Computed values

formula & space group & method & E$_{form}$ [eV per atom] \\
\hline
Au$_{6}$Si & R$\bar{3}$m, no. 166 & DFT-LDA & 0.08 \\